First-principles data

A neutral P vacancy (site 5 of 5) in Ba2P7I [P21/m] (40-atom cell) was studied in r²SCAN+D4, where its total spin magnetic moment of the cell equals 1 Bohr magnetons and its largest on-site spin moment equals 0.330 Bohr magnetons.
Within GGA-PBEsol, Bi2InY [P4/mmm] is found to have a density of states within about 0.2 eV of the Fermi energy of 0.545 states/eV per atom and a ⟨v_F⟩ of 6.582 10⁵ m/s.